We ran RPBE//rev-vdW-DF2 on the reaction MoO(OH)F2* → MoO2F2* + H* on Mo(110) and found that its intrinsic activation energy of the surface step, from the adsorbed reactant is 0.86 eV.
When the reaction Si2H6* → 2 SiH3* on Si-terminated tetragonal MoSi2(112) precovered with 12.1 O per nm² (1.24 nm² of surface per periodic cell) is calculated with RPBE//rev-vdW-DF2 (remark: the surface itself rearranges; the layer has a lower arrangement that the search missed; the layer rearranges into a lower form than its reference; may include a further rebuilding of the surface; only an estimate, as no saddle converged), the intrinsic activation energy of the surface step, from the adsorbed reactant is 2.72 eV and the reverse reaction barrier with respect to separately adsorbed products is 2.11 eV.
When Rh(cyclo-CCHCHCHCH)(C2H4)2* → Rh(C2H4)2* + cyclo-CCHCHCHCH* on Rh(111) is calculated with RPBE//rev-vdW-DF2 (remark: the saddle has no imaginary mode on a rigid slab; the top lies below the separated reactants or products), the intrinsic activation energy of the surface step, from the adsorbed reactant is 0.37 eV.
We ran rev-vdW-DF2 on the dissociation of adsorbed SiH3N(CH3)2 into adsorbed N(CH3)2 and SiH3 on the Si-terminated C54 TiSi2(111) surface (remark: this method missed its lab check; only an estimate, as no saddle converged) and found that its intrinsic activation energy of the surface step, from the adsorbed reactant is 0.35 eV and its energy of the activated complex relative to the reactant in the gas phase is -0.68 eV.
When the reaction IrF* → Ir* + F* on Ir(211) precovered with 7.3 CO per nm² (1.09 nm² cell) is calculated with rev-vdW-DF2 (remark: this method missed its lab check on clean surfaces' barriers; the layer rearranges into a higher form than its reference, and a lower one may exist; the layer has a lower arrangement that the search missed), the intrinsic activation energy of the surface step, from the adsorbed reactant is 0.83 eV.
When the reaction Ru(CH2CHCHCH2)(PhEt)* → Ru(CH2CHCHCH2)* + PhEt* on Ru(0001) (PhEt: ethylbenzene) is calculated with RPBE//rev-vdW-DF2, the intrinsic activation energy of the surface step, from the adsorbed reactant is 0.08 eV and the energy of the activated complex relative to the reactant in the gas phase is -0.32 eV.
We ran rev-vdW-DF2 on C2H5_ad → CH3CH_ad + H_ad on Al-terminated γ-TiAl (110) (remark: this method missed its lab check) and found that its intrinsic activation energy of the surface step, from the adsorbed reactant is 0.71 eV.
We ran optB88-vdW//rev-vdW-DF2 on the bond-breaking step that turns adsorbed CH3CHNHCH3 into adsorbed CH3CNHCH3 plus hydrogen adatom on Ni/Si-terminated NiSi(111) (remark: the same calculation in rev-vdW-DF2 missed its lab check; the barrier may be too low, as DFT didn't follow the whole path) and found that its intrinsic activation energy of the surface step, from the adsorbed reactant is 1.18 eV.
When the elementary step SiHCH3* + * → SiCH3* + H* on Cu(111) is calculated with RPBE//rev-vdW-DF2, the intrinsic activation energy of the surface step, from the adsorbed reactant is 0.21 eV.